Calculated properties

| Compound | Space group | Functional | Computed Hubbard-I band gap, where it vanishes or is determined by a 4f level [eV] |
|---|---|---|---|
| orthorhombic ZnHo6S4 | Cmcm, no. 63 | PBEsol with Hubbard-I f levels | 0.00 |